uncovered (100) face of copper, surface Cu atom (bonded to 8 Cu, and to Si of the adsorbate; level with the adsorbate-free surface's top heavy atom) beside reacted SiH3(NiPr2) (split into C6H16NSi (on Cu) and H (on Cu)), surface coverage 0.99 nm⁻² by r2SCAN on r2SCAN+rVV10 geometries (remark: other products may be lower) -> Bader charge on Cu in the ground state -0.04 e, QTAIM charge of Cu in the presence of the core hole, including the hole's charge 0.45 e